First-principles data

## amorphous InGaZnO4, O atom (bonded to 1 In, 2 Ga and 1 Zn; 2.90 Å from the defect) at an O vacancy (charge +2; the missing O was bonded to 1 In, 1 Ga and 1 Zn; nearest metals Zn at 2.0 Å, Ga at 2.3 Å, In at 2.5 Å, Ga at 3.1 Å and Ga at 3.3 Å)
DFT-r2SCAN results
remark: not checked against measurements; a learned potential made the glass; without the cell's charged background, about 0.2 eV higher per unit of positive charge; with the core hole its sign may differ
initial-state O 1s binding-energy shift (relative to its element's mean in the defect-free film): 0.58 eV
initial-state O 1s binding-energy shift (relative to the same atom without the defect): 0.03 eV